GGA-PBE predicts that Ag2B3 (space group P63/mmc) has a volume per atom of 11.8 Å³ per atom.

HSE predicts that MgIn2Te4 (space group I-4) has a theoretical minimum vertical band gap of 1.887 eV.